{"compound": "beta-Ga2O3", "system": "interstitial C, net spin 1 μB at charge -1 and 0 μB at charge -2", "method": "r2SCAN meta-GGA", "remark": "the host also self-traps holes; such barriers missed their lab check, and real ones can be far lower", "Marcus hole-capture barrier, q = -2 [eV]": 0.79}
{"compound": "diamond-cubic Ge", "space_group": "Fd-3m", "system": "Se on Ge's site, net spin 0 μB at charge +2 and 1 μB at charge +1", "method": "DD-r2SCAN", "remark": "such barriers missed their lab check, and real ones can be far lower", "Marcus barrier for conduction-band electron capture by the +2 charge state [eV]": 2.38, "hole capture barrier E_b (classical, CCD, initial charge state q = +1) [eV]": 0.29, "Marcus hole-capture barrier, q = +1 [eV]": 0.32}
{"compound": "4H-SiC", "space_group": "P63mc, no. 186", "system": "vacancy–Mg defect pair (Va(C)–Mg(Si)), on the hexagonal site of Si and the quasi-cubic site of C, net spin 1 μB at charge +1 and 0 μB at charge 0", "method": "HISS", "remark": "such barriers missed their lab check, and real ones can be far lower", "Marcus hole-capture barrier, q = 0 [eV]": 0.01}
{"compound": "ZnGaInO4", "space_group": "P2/m, no. 10", "system": "Mn-for-Ga substitution, with its cations ordered, net spin 2 μB at charge +2 and 3 μB at charge +1", "method": "r2SCAN meta-GGA", "remark": "one charge would lose its carrier to a band; from an extrapolated curve; such barriers missed their lab check, and real ones can be far lower", "Marcus barrier for conduction-band electron capture by the +2 charge state [eV]": 0.25, "Marcus hole-capture barrier, q = +1 [eV]": 0.29}
{"compound": "monoclinic HfO2", "space_group": "P21/c, no. 14", "system": "Re-for-Hf substitution, net spin 3 μB at charge -2 and 2 μB at charge -3, in a metastable form at charge -3", "method": "r2SCAN meta-GGA", "remark": "one charge is never the lowest (negative U); the spin is unsure; one charge would lose its carrier to a band; from an extrapolated curve; such barriers missed their lab check, and real ones can be far lower", "Marcus barrier for conduction-band electron capture by the -2 charge state [eV]": 0.24}
{"compound": "α-quartz SiO2", "system": "Si self-interstitial, net spin 0 μB at charge +4 and 1 μB at charge +3, in a metastable form at charge +4", "method": "r2SCAN meta-GGA", "remark": "a lower electronic state was found; one charge is never the lowest (negative U); an unsure charge correction; other motions may carry the capture; the carrier moves to other atoms on the way, and a lower barrier may exist; one vibration describes it poorly; such barriers missed their lab check, and real ones can be far lower", "Marcus barrier for conduction-band electron capture by the +4 charge state [eV]": 1.14}
{"compound": "Si-I", "system": "interstitial Mn, net spin 5 μB at charge +2 and 4 μB at charge +1", "method": "HISS", "remark": "the carrier changes its orbital on the way; such barriers missed their lab check, and real ones can be far lower", "Marcus barrier for conduction-band electron capture by the +2 charge state [eV]": 1.47, "hole capture barrier E_b (classical, CCD, initial charge state q = +1) [eV]": 0.66, "Marcus hole-capture barrier, q = +1 [eV]": 0.78}
{"compound": "beta-Si3N4", "system": "Si self-interstitial, net spin 0 μB at charge -2 and 1 μB at charge -3", "method": "HISS", "remark": "such barriers missed their lab check, and real ones can be far lower", "Marcus barrier for conduction-band electron capture by the -2 charge state [eV]": 0.06, "Marcus hole-capture barrier, q = -3 [eV]": 2.07}
{"compound": "wurtzite GaN", "system": "vacancy–Li defect pair (Va(N)–Li(Ga)), net spin 0 μB at charge +1 and 1 μB at charge 0", "method": "HISS", "remark": "one charge is never the lowest (negative U); such barriers missed their lab check, and real ones can be far lower", "Marcus barrier for conduction-band electron capture by the +1 charge state [eV]": 0.30, "hole capture barrier E_b (classical, CCD, initial charge state q = 0) [eV]": 0.20, "Marcus hole-capture barrier, q = 0 [eV]": 0.14}
{"compound": "C", "space_group": "Fd-3m", "system": "Cu on C's site, net spin 2 μB at charge +1 and 3 μB at charge 0", "method": "HISS", "remark": "the spin is unsure; such barriers missed their lab check, and real ones can be far lower", "Marcus hole-capture barrier, q = 0 [eV]": 0.83}
{"compound": "wurtzite AlN", "space_group": "P63mc, no. 186", "system": "vacant N site, net spin 0 μB at charge +1 and 1 μB at charge 0", "method": "HISS", "remark": "such barriers missed their lab check, and real ones can be far lower", "Marcus barrier for conduction-band electron capture by the +1 charge state [eV]": 0.14}
{"compound": "monoclinic ZrO2", "space_group": "P21/c", "system": "Rh on Zr's site, net spin 2 μB at charge +1 and 1 μB at charge 0", "method": "r2SCAN meta-GGA", "remark": "the host also self-traps holes; such barriers missed their lab check, and real ones can be far lower", "Marcus hole-capture barrier, q = 0 [eV]": 0.00}
{"compound": "α-Al2O3", "system": "P-for-O substitution, net spin 1 μB at charge +4 and 0 μB at charge +3", "method": "HSE06 hybrid DFT", "remark": "it has rearranged away from the named sites; an unsure charge correction; such barriers missed their lab check, and real ones can be far lower", "Marcus barrier for conduction-band electron capture by the +4 charge state [eV]": 1.72, "hole capture barrier E_b (classical, CCD, initial charge state q = +3) [eV]": 0.39, "Marcus hole-capture barrier, q = +3 [eV]": 0.25}
{"compound": "ZB GaAs", "system": "vacancy–Si defect pair (Va(As)–Si(Ga)), net spin 0 μB at charge 0 and 1 μB at charge -1", "method": "HISS", "remark": "the same atoms are lower as another defect; other motions may carry the capture; such barriers missed their lab check, and real ones can be far lower", "Marcus hole-capture barrier, q = -1 [eV]": 0.46}
{"compound": "bixbyite In2O3", "space_group": "Ia-3, no. 206", "system": "H–vacancy defect pair (H(i)–Va(O)), net spin 1 μB at charge +2 and 0 μB at charge +1, in a metastable form at charge +2", "method": "HSE06 hybrid DFT", "remark": "one charge is never the lowest (negative U); the pair isn't bound at some charges; one vibration describes it poorly; from an extrapolated curve; such barriers missed their lab check, and real ones can be far lower", "Marcus barrier for conduction-band electron capture by the +2 charge state [eV]": 0.14}